Calculated properties

cubic boron phosphide, Y at the B position, neutral, Y relaxed off the site
functional: r²SCAN
distance from Y to P (the 3 nearest P among the neighbors of Y and of its starting site): 2.42 Å
stretching force constant between Y and P (the 3 nearest P among the neighbors of Y and of its starting site): 15.1 eV/Å²
distance from Y to B (the 3 nearest B among the neighbors of Y and of its starting site): 2.65 Å
stretching force constant between Y and B (the 3 nearest B among the neighbors of Y and of its starting site): 2.8 eV/Å²
distance from Y to P (the 4th nearest P among the neighbors of Y and of its starting site): 2.76 Å
stretching force constant between Y and P (the 4th nearest P among the neighbors of Y and of its starting site): 5.7 eV/Å²